Computed values

* monoclinic BeCd2HgTe4 (space group #6): PET-MAD-S 1.6 (machine-learned potential) polycrystalline shear modulus in the Voigt-Reuss-Hill approximation 17.12 GPa, modulus of elasticity (Hill average) 45.16 GPa